[r²SCAN+rVV10] a-SiO2 slab with 4.1 surface OH per nm², reaction O-H* + PCl3 → O-PCl2* + HCl, surface cell area 1.45 nm² (remark: one patch of a glass that a learned potential made; the slab has a lower form): lower limit of the transition-state imaginary frequency = 162 cm⁻¹, ΔZPE‡ relative to the separated reactants = -0.01 eV
[r²SCAN+rVV10] β-Si3N4(0001) terminated with 6.0 NH2/nm² and 6.0 NH/nm², etch step (*N)2(*NH)Si(NH2) + HCl(g) + H2O(g) → (*N)2(*NH)SiCl + H2O(g) + NH3(g) (HCl replacing NH2, with H2O as the proton's relay), 1.50 nm² supercell (remark: the saddle covers only a later part of the step): lower limit of the imaginary vibrational frequency at the transition state = 171 cm⁻¹
[r²SCAN+rVV10] H-covered Si(111) with one adatom bound to each topmost Si, etch step (*Si)GeI3 → *SiI + GeI2(g) (GeI2 leaving), cell area 1.15 nm² (remark: so low a frequency is only rough): lower limit of the transition-state imaginary vibrational frequency = 77 cm⁻¹